When stannite-type CuZn2GaS4 is calculated with DD-r²SCANH with spin-orbit coupling, the computed VBM–CBM gap is 2.92 eV.
We ran HSE06 on monoclinic RbIBrCl (Cm, No. 8) and found that its computed VBM–CBM gap is 2.93 eV.